First-principles data

PET-OMat-S (machine-learned potential) gives monoclinic Sc3K3TeSe5 [Cm] a polycrystalline transverse sound velocity of 2.458 km/s and a Debye temperature from elastic constants of 268.2 K.
LDA gives AlAsO4 [Cmmm] a polycrystalline transverse sound velocity of 5.342 km/s and a Debye temperature from elastic constants of 851.2 K.
PBEsol predicts that Sn2SiGe3 [Cm] has a polycrystalline transverse sound velocity of 2.715 km/s and a Debye temperature from elastic constants of 302.7 K.
SevenNet-0 (machine-learned potential) gives orthorhombic CuVTiTa [Ama2] a polycrystalline transverse sound velocity of 2.108 km/s and a Debye temperature from elastic constants of 285.8 K.
SevenNet-l3i5 (machine-learned potential) predicts that monoclinic ZnHgCd2TeSe2S [Pm] has a polycrystalline transverse sound velocity of 1.589 km/s and a Debye temperature from elastic constants of 173.5 K.
PET-OMat-S (machine-learned potential) predicts that monoclinic Zn2HgCdTe3Se [Cm] has a polycrystalline transverse sound velocity of 1.687 km/s and a Debye temperature from elastic constants of 178.0 K.
PBEsol gives orthorhombic In4N2AsSb [Pmm2] a polycrystalline transverse sound velocity of 1.796 km/s and a Debye temperature from elastic constants of 214.3 K.
MACE-MPA-0 (machine-learned potential) predicts that HfTiMoPt [I4/mmm] has a polycrystalline transverse sound velocity of 2.289 km/s and a Debye temperature from elastic constants of 297.1 K.
PBEsol predicts that monoclinic ZnCdMg2Se4 [Cm] has a polycrystalline transverse sound velocity of 1.946 km/s and a Debye temperature from elastic constants of 221.0 K.
PBEsol predicts that orthorhombic AgYSrSe3 [Cmcm] has a polycrystalline transverse sound velocity of 1.647 km/s and a Debye temperature from elastic constants of 189.7 K.
MACE-MPA-0 (machine-learned potential) predicts that triclinic SnCdNa2SeS3 [P1] has a polycrystalline transverse sound velocity of 1.607 km/s and a Debye temperature from elastic constants of 176.1 K.
PBEsol predicts that triclinic Al2Be2Si2P3N3 [P1] has a polycrystalline transverse sound velocity of 5.172 km/s and a Debye temperature from elastic constants of 736.5 K.
HSE06 gives rhombohedral Ga3VZr2 [R-3m] a polycrystalline transverse sound velocity of 3.600 km/s and a Debye temperature from elastic constants of 457.4 K.
PBEsol predicts that monoclinic InCd2KTe3Se [Cm] has a polycrystalline transverse sound velocity of 1.340 km/s and a Debye temperature from elastic constants of 137.7 K.
PET-OMat-S (machine-learned potential) gives orthorhombic SnAuZr5Hf [Pmm2] a polycrystalline transverse sound velocity of 2.566 km/s and a Debye temperature from elastic constants of 305.6 K.
PBEsol predicts that monoclinic MgSr2BaTe4 [P2/m] has a polycrystalline transverse sound velocity of 1.990 km/s and a Debye temperature from elastic constants of 201.3 K.